First-principles data

Within r²SCAN, La3N2Br (P63/mmc) is found to have an absorption of a small sphere in water (400 to 700 nm) of 17 μm²/μm³ and an absorption of a small sphere in water (700 to 1350 nm) of 17 μm²/μm³. B2 AlRu (Pm-3m) was studied in r²SCAN, where its states at the Fermi level per eV per atom of its element (Ru 4d) equals 1.32 and its states at the Fermi level per eV per atom of its element (Al 3p) equals 0.16.